DFT results

According to hybrid DFT (HSE06), a neutral Sb interstitial in Ga3As2Sb in R3 (24-atom cell) has a calculated electronic gap between occupied and empty levels of 0.000 eV. At the BEEF-vdW level, a neutral Zn-on-Ag antisite (site 2 of 3) in La2Ag4ZnGa3 in P-4m2 (30-atom cell) shows a DOS within ~0.4 eV of E$_{F}$ of 0.658 states/eV per atom. At the DFT (r2SCAN) level, the (11-20) surface of PtAu3 in P-6m2 (5.6 Å film) shows a mean nearest-neighbour distance of 2.676 angstrom, a separation of the film's two opposite outermost atomic planes of 4.039 angstrom and a smallest interatomic separation of 2.657 angstrom. According to r2SCAN+rVV10, Mg$_{5}$Rh$_{4}$Pd in P4/mmm (remark: doubtful: it includes the strain energy of another functional's geometry) has a ΔE$_{f}$ of -0.52 eV/atom. At the optB88-vdW level, antimony at the tellurium position in CdI2-type HfTe$_{2}$ (1-in-18 replacement) shows a DOS within ~0.4 eV of E$_{F}$ of 0.259 states/eV per atom. At the DFT (r2SCAN) level, copper at the nickel position (next to 4 Al and 8 Ni) in ZrNi$_{6}$Al in P4/mmm (1-in-24 replacement) shows an energy of substitution of 0.04 eV. At the DFT (PBEsol) level, BaSrUCoO$_{6}$ in F$\bar{4}$3m (remark: doubtful: the cell and its end members may not have kept one structure) shows a mixing energy relative to Ba$_{2}$UCoO$_{6}$ and Sr$_{2}$UCoO$_{6}$ in the Fm$\bar{3}$m structure of 3.581 meV per atom. At the rMS-RPBEl level, the MoRu$_{2}$(0001) surface in P6$_{3}$/mmc (19.6 Å thick layer) shows a calculated band gap of 0.00 eV. At the DFT (r2SCAN) level, the YCu$_{4}$As$_{2}$(100) surface in P4$_{2}$/mnm (3.7 Å thick layer) shows a mean nearest-neighbour distance of 2.416 angstrom, a separation of the film's two opposite outermost atomic planes of 2.576 angstrom and a smallest interatomic separation of 2.328 angstrom. According to DFT (r2SCAN), the ScHfRuCo(110) surface in P4mm (6.7 Å thick layer) (remark: doubtful) has an E$_{vac}$ − E$_{F}$ of 4.36 eV. According to DFT (r2SCAN), CaB$_{12}$Sn in Fm$\bar{3}$m has a lattice parameter along the a axis of 8.333 angstrom. According to hybrid DFT (HSE06), the CaH$_{2}$PbO$_{2}$Br$_{2}$(010) surface in Cm (7.8 Å thick layer) has a calculated band gap of 4.45 eV. According to DFT (LDA), the Ti$_{2}$Al(10$\bar{1}$0) surface in P$\bar{6}$2m (8.7 Å thick layer) has an E$_{vac}$ − E$_{F}$ of 3.43 eV. At the DFT (r2SCAN) level, manganese at the silicon position in D88 Zr$_{5}$Si$_{3}$ (1-in-12 replacement) shows a lattice parameter along the a axis of 8.006 angstrom, a lattice parameter c of 5.591 angstrom, a mean dopant–neighbour distance over the 11 closest atoms of 2.936 angstrom and a relative change in volume per atom of 0.633 %. At the rVV10 level, ZrSnS$_{2}$Te$_{2}$ in Pm (remark: without LO-TO splitting) shows a highest Γ-point phonon frequency of 287 cm^-1. According to DFT (PBEsol), a neutral barium monovacancy (next to 4 Br and 2 Ge) in Ba$_{4}$GeBr$_{4}$ in C2/m (27-atom supercell, referenced to the pure elements) has an E$_{f}$ of 2.66 eV. According to DFT (PBEsol), iridium at the vanadium position in a sheet of PdV$_{2}$Te$_{6}$ (1-in-6 replacement) (remark: doubtful: the cells may differ in a second way, such as a distortion that only some of them made, so their differences needn't come from the stated change) has a lattice parameter along the a axis of 3.575 angstrom, a b lattice parameter of 19.23 angstrom, a height difference Δz between the highest and lowest atoms of 4.054 angstrom, a mean dopant–neighbour distance over the 6 closest atoms of 2.663 angstrom and a relative change in area per atom of 7.179 %. According to hybrid DFT (HSE06), a neutral Ge vacancy (site 2 of 6) in Ge5Si in C2 (48-atom cell) has a calculated electronic gap between occupied and empty levels of 0.197 eV. According to MACE-MPA-0 (machine-learned potential), the Hf$_{3}$ZrIn$_{3}$(0001) surface in P6$_{3}$/m (7.5 Å thick layer) has a surface formation energy of 1.10 J/m2. According to PET-OMat-S (machine-learned potential), HfV$_{8}$Mo$_{3}$ in P3m1 has a single-crystal elastic constant C44 of 54.34 GPa, a highest phonon frequency at q = 0 for the cell used in the calculation of 383.5 cm^-1, a Poisson's ratio (Voigt–Reuss–Hill average) of 0.353, a polycrystalline longitudinal sound velocity of 5.679 km/s, a transverse wave speed c$_{T}$ in a polycrystalline solid of 2.704 km/s and a Debye temperature from elastic constants of 368.6 K. At the GAM level, niobium at the tellurium position in K$_{2}$TeS$_{3}$ in P2$_{1}$/c (1-in-4 replacement) shows a maximum site-projected spin moment of 0.267 μ_B. At the DFT (r2SCAN) level, Nb$_{5}$Ir$_{4}$Pd in P4/mmm shows a DOS within ~0.2 eV of E$_{F}$ of 0.777 states/eV per atom. According to HSE03, the GaAl$_{2}$BP$_{4}$(11$\bar{2}$0) surface in P3m1 (3.7 Å thick layer) has a conduction band minimum below the vacuum level of 3.75 eV. According to r2SCAN+D3(BJ), mercury at the silver position in AgCN$_{4}$H$_{4}$ in P$\bar{1}$ (1-in-4 replacement) has an energy of substitution of 0.91 eV.